DFT results

Formula	Symmetry	Case	Method	Result
LaPtAs	P6₃/mmc, no. 194	Ag on the Pt site (AgPt), 1 in 8	r2SCAN	substitution energy 1.61 eV
(110)-oriented Zr₄Al surface	I4/m, no. 87	9.9 Å film	vdW-DF3-opt1	density of states within about 0.2 eV of the Fermi level 1.381 states/eV per atom